DFT results

## isolated system of one neutral titanium atom and one neutral chromium atom, lowest electronic state found, unrestricted calculation
scalar-relativistic Hartree-Fock results
remark: unlike r2SCAN's
twice the total spin projection (2S_z) at 0.2 Å: 0.00
twice the total spin projection (2S_z) at 1.1 Å: 2
twice the total spin projection (2S_z) at 1.2 Å: 2

## low-density non-crystalline InGaZnO4 (mass density 5.24 g/cm³), Ga atom (bonded to 4 O at 1.82 to 1.95 Å), pristine structure from quench run 3
HSE06 on r²SCAN geometries results
remark: such values missed their lab check; a learned potential made the glass; the sign means little, as η is near 1
⁷¹Ga quadrupolar coupling constant C_Q: -19.2 MHz

## dissociation of adsorbed NH2NH into adsorbed NHNH and H on Ru(10-11)
optB88-vdW//rev-vdW-DF2 results
remark: not checked against measurements
surface reaction energy ΔE, each adsorbate in its own cell: -0.64 eV

## gas-phase reaction TaCl4(O2CH) → TaHCl4 + CO2
ωB97M(2)//PBE0-D3(BJ) results
remark: not checked against measurements
one-step enthalpic barrier at 298 K: 145.1 kJ/mol